Simulation summary

DFT (r2SCAN) run on Ru (elemental ruthenium) in P63/mmc, Mn_Ru-O_i pair, supercell: 96 sites, separation: 1.80 Å, shared host neighbors: none, Ru neighbors of O: 3 (remark: the functionals find different magnetic states) finished: atomic magnetic moment of manganese = 2.78 μB, atomic magnetic moment of oxygen = 0.02 μB
RPBE on r2SCAN geometries run on NbC (columbium carbide) in Fm-3m, manganese diffusing by the vacancy mechanism, on the Nb sublattice, in a pair with one Nb vacancy finished: magnetic moment of Mn at the transition state = 2.03 μB